DFT results

Formula	Case	Theory	Remark	Result
third transition state in the aqueous cleavage of the Si-H bond of SiH2(NH2)-H (a cluster model of hydrogen-rich nitride or polysilazane) by F⁻	3 further explicit waters, etchant at 1 mol/L, associative path; at this point: Si-O forms	ωB97M-V/SMD//B3LYP-D4	-	bond order (Wiberg) of the Si–H linkage to the departing fragment 0.85; IAO net charge q(Si) of the central atom 1.03 e; IAO partial charge of the leaving hydrogen atom -0.25 e; Wiberg bond index (WBI) for the incipient Si–O bond 0.15
the first transition state in the aqueous oxidation of the Si-H bond of Si(SiH3)3-H (a cluster model of silicon) by HO2⁻	4 further explicit waters, etchant at 1 mol/L, multistep oxidation; at this point: Si-O forms	ωB97M-V/SMD//B3LYP-D4	-	bond order (Wiberg) of the Si–H linkage to the departing fragment 0.83; IAO net charge q(Si) of the central atom 0.11 e; IAO partial charge of the leaving hydrogen atom -0.22 e; Wiberg bond index (WBI) for the incipient Si–O bond 0.16
second transition state in the aqueous oxidation of the Si-H bond of Si-H on the dimer of a nine-atom cage cut from Si(100) and capped with H (a cluster model of silicon) by H2O2 with NH3	3 further explicit waters, etchant at 1 mol/L, its parts already together, multistep oxidation; at this point: H-O forms, Si-H breaks and O-O breaks	ωB97M-V/SMD//B3LYP-D4	probably too high, as this functional overestimates saddles with a long O-O bond	bond order (Wiberg) of the Si–H linkage to the departing fragment 0.61; IAO net charge q(Si) of the central atom 0.42 e; IAO partial charge of the leaving hydrogen atom -0.08 e
second transition state in the aqueous cleavage of the Si-H bond of Si(SiH3)F2-H (a cluster model of silicon) by HF with H3O⁺	3 further explicit waters, etchant at 1 mol/L, its parts already together, associative path; at this point: Si-H breaks and H transfer	ωB97M-V/SMD//B3LYP-D4	-	bond order (Wiberg) of the Si–H linkage to the departing fragment 0.38; IAO net charge q(Si) of the central atom 1.51 e; IAO partial charge of the leaving hydrogen atom -0.27 e
intermediate in the aqueous cleavage of the Si-H bond of Si-H on the dimer of a nine-atom cage cut from Si(100) and capped with H (a cluster model of silicon) by F⁻	3 further explicit waters, etchant at 1 mol/L, associative path; at this point: adduct	ωB97M-V/SMD//B3LYP-D4	-	bond order (Wiberg) of the Si–H linkage to the departing fragment 0.90; IAO net charge q(Si) of the central atom 0.37 e; IAO partial charge of the leaving hydrogen atom -0.14 e; Wiberg bond order of the new Si–F bond 0.25
the first intermediate in the aqueous cleavage of the Si-H bond of Si-H at a corner of a ten-atom cage cut from silicon and capped with H, as on a (111) face (a cluster model of silicon) by NH2O⁻	3 further explicit waters, etchant at 1 mol/L, associative path; at this point: adduct	ωB97M-V/SMD//B3LYP-D4	-	bond order (Wiberg) of the Si–H linkage to the departing fragment 0.88; IAO net charge q(Si) of the central atom 0.37 e; IAO partial charge of the leaving hydrogen atom -0.15 e; Wiberg bond order of the new Si–O bond 0.37
transition state in the aqueous cleavage of the Si-H bond of Si-H at a corner of a ten-atom cage cut from silicon and capped with H, as on a (111) face (a cluster model of silicon) by HF2⁻ with NH4⁺	3 further explicit waters, etchant at 1 mol/L, its parts already together, direct path with no adduct; at this point: Si-F forms, Si-H breaks and H transfer	ωB97M-V/SMD//B3LYP-D4	-	bond order (Wiberg) of the Si–H linkage to the departing fragment 0.39; IAO net charge q(Si) of the central atom 0.53 e; IAO partial charge of the leaving hydrogen atom -0.27 e; Wiberg bond index (WBI) for the incipient Si–F bond 0.48